First-principles data

Compound	Symmetry	System	Functional	Remark	Result
trigonal ordered Si₀.₅Sn₀.₅	P3m1, No. 156	tin-site phosphorus (next to 4 Sn), 1 in 12	LDA	-	D(E) averaged from about 0.4 eV below to about 0.4 eV above E_F 0.174 states/eV per atom
orthorhombic Co₆Fe₄NiPt	Fmm2, No. 42	-	r²SCAN	-	D(E) averaged from about 0.4 eV below to about 0.4 eV above E_F 0.812 states/eV per atom; electron spin polarization in an energy window around E_F -68.30 %; largest atomic spin magnetic moment 2.914 μ_B
PtCuAl4	R-3m	neutral Al vacancy (10-fold site), 24-atom cell	PBEsol	-	D(E) averaged from about 0.4 eV below to about 0.4 eV above E_F 0.356 states/eV per atom
HfZrBr3Cl3	P31m	Se substituting for Cl, 11.1% Se	rev-vdW-DF2	-	D(E) averaged from about 0.4 eV below to about 0.4 eV above E_F 0.162 states/eV per atom
PdSeS	Pca21	neutral Pd vacancy, 24-atom cell	LDA	-	D(E) averaged from about 0.4 eV below to about 0.4 eV above E_F 0.278 states/eV per atom
tetragonal Ga₄Bi₃Sb	I4mm, No. 107	bismuth-site germanium (site 2 of 2), 1 in 12	optB86b-vdW	doubtful	D(E) averaged from about 0.4 eV below to about 0.4 eV above E_F 0.350 states/eV per atom
MnP-type FeP	Pnma	Se substituting for P, under +4.5% of biaxial strain in the (001) plane, 1 in 16	PBEsol	-	D(E) averaged from about 0.4 eV below to about 0.4 eV above E_F 0.576 states/eV per atom; electron spin polarization in an energy window around E_F -2.34 %; total spin moment m_s of the cell 0.298 μ_B; largest atomic spin magnetic moment 0.768 μ_B
cubic CoNi₃Si₈	Pm3̄m, No. 221	-	PBE	doubtful	D(E) averaged from about 0.4 eV below to about 0.4 eV above E_F 0.186 states/eV per atom